DFT results

Task: estimate the r2SCAN result for an O atom (bonded to 2 In, 1 Ga and 1 Zn; 3.94 Å from the defect) at an O vacancy holding one H (charge -1; as H on metal; the missing O was bonded to 2 In and 1 Ga; nearest metals Ga at 2.0 Å, In at 2.6 Å, In at 2.9 Å, Ga at 2.9 Å and Zn at 3.3 Å) in amorphous InGaZnO4 with a low mass density of 5.53 g cm⁻³ (remark: not checked against measurements; a learned potential made the glass; metals trap two of the electrons, and in HSE06 such forms are almost never as stable as charge +1; without the cell's charged background, about 0.2 eV higher per unit of positive charge; with the core hole its sign may differ).
Answer: initial-state O 1s binding-energy shift (relative to its element's mean in the defect-free film) 0.47 eV and initial-state O 1s binding-energy shift (relative to the same atom without the defect) 0.05 eV